First-principles data

| compound | case | method | remark | result |
|---|---|---|---|---|
| S/TiN(100) with 16.8 S atoms nm⁻² adsorbed on the originally clean surface | reaction S(g) → S(surface), cell area 0.71 nm² | rev-vdW-DF2//r2SCAN+rVV10 | not checked against measurements; a rebuilt layer, which a real surface needn't reach; the slab may be too thin | average ΔE of reaction over the coverage range from zero to the present coverage -3.26 eV |
| Cl-adsorbed Rh(100) (θ = 7.0 Cl/nm², initially adsorbate-free surface) | reaction 1/2 Cl2(g) → Cl(surface), cell area 1.15 nm² | RPBE//r2SCAN+rVV10 | r2SCAN+rVV10 missed its lab check; r2SCAN+rVV10's magnetism here may be an artefact | average ΔE of reaction over the coverage range from zero to the present coverage -1.55 eV; average reaction energy from 3.5 per nm² to this coverage -1.29 eV |
| initially bare GaN(10-10), after replacing 1.0 N per nm² by 3 F each | reaction N(surface) + 3/2 F2(g) → 3 F(surface) + 1/2 N2(g), 0.99 nm² cell | r2SCAN+rVV10 | not checked against measurements | average ΔE of reaction over the coverage range from zero to the present coverage -11.75 eV |
| Si(100) slab with HBr uptake of 6.8 molecules per square nanometre, built from the bare p(2×2) surface with buckled dimers | reaction HBr(g) → HBr(surface, split or whole), cell area 1.18 nm² | rev-vdW-DF2//r2SCAN+rVV10 | r2SCAN+rVV10 missed its lab check on metals; a rebuilt layer, which a real surface needn't reach | average ΔE of reaction over the coverage range from zero to the present coverage -1.78 eV; average reaction energy from 5.1 per nm² to this coverage -0.69 eV |